First-principles data

| Crystal | Space group | Method | Remark | Energy of mixing from SnGe3 and SnSi3 in the R3m structure [meV/atom] |
|---|---|---|---|---|
| Sn2Si3Ge3 | Pm | LDA | doubtful: it includes the strain energy of another functional's geometry | 19.72 |